At the DFT-LDA level, PdPtSe2S2 (space group P-1) (remark: doubtful: it relaxed to a cell whose proportions differ from the given one's by over 8%) shows a volume of 19.1 Å³ per atom. According to GGA-PBEsol, the (11-20) surface of Zn2SSe (space group R3m) (7.8 Å film) has an electron affinity of 3.70 eV.